With r2SCAN, we obtain for Fe15GaAl4 in P4/mmm an elastic tensor component C11 of 180 GPa, an elastic tensor component C12 of 165 GPa, an elastic tensor component C13 of 169 GPa, an elastic tensor component C33 of 175 GPa, an elastic tensor component C44 of 141 GPa and an elastic tensor component C66 of 126 GPa. Calculations on La4Ni2GaGe4 (lanthanum nickel gallium germanide) in C2/m with r2SCAN yield an elastic tensor component C44 of 41.7 GPa, an elastic tensor component C55 of 26.3 GPa, an elastic tensor component C66 of 55.8 GPa, an elastic tensor component C15 of -4.0 GPa, an elastic tensor component C25 of 10.5 GPa and an elastic tensor component C35 of 10.2 GPa. Calculations on intermetallic AgGaSn3 in C2/m with r2SCAN yield an elastic tensor component C46 of -3.0 GPa. With r2SCAN, we obtain for Y5Ge4 (yttrium germanide) in Cmce an elastic tensor component C44 of 14.0 GPa, an elastic tensor component C55 of 52.6 GPa and an elastic tensor component C66 of 7.0 GPa. With r2SCAN, we obtain for BaGa2AlSi (barium gallium aluminum silicide) in Imm2 an elastic tensor component C11 of 94.9 GPa, an elastic tensor component C12 of 41.8 GPa, an elastic tensor component C13 of 43.7 GPa, an elastic tensor component C22 of 93.3 GPa, an elastic tensor component C23 of 35.9 GPa and an elastic tensor component C33 of 98.9 GPa. With r2SCAN, we obtain for intermetallic CaGa2Al2 in I4/mmm an elastic tensor component C11 of 110 GPa, an elastic tensor component C12 of 40.8 GPa, an elastic tensor component C13 of 39.3 GPa, an elastic tensor component C33 of 141 GPa, an elastic tensor component C44 of 33.4 GPa and an elastic tensor component C66 of 31.6 GPa. Calculations on intermetallic Mg2Co2Ga in P4/mbm with r2SCAN yield an elastic tensor component C11 of 164 GPa, an elastic tensor component C12 of 112 GPa, an elastic tensor component C13 of 37.3 GPa, an elastic tensor component C33 of 157 GPa, an elastic tensor component C44 of 50.2 GPa and an elastic tensor component C66 of 53.6 GPa. Calculations on Ba2CrS4 (barium chromium sulfide) in Pnma with r²SCAN+rVV10 yield an elastic tensor component C11 of 81.1 GPa, an elastic tensor component C12 of 32.4 GPa, an elastic tensor component C13 of 32.8 GPa, an elastic tensor component C22 of 73.8 GPa, an elastic tensor component C23 of 19.4 GPa and an elastic tensor component C33 of 58.7 GPa.